Computed values

- BiYSe2F2 (Pm, no. 6): r2SCAN+rVV10+SOC energy of mixing from BiSeF and YSeF in the P3m1 structure -23.42 meV/atom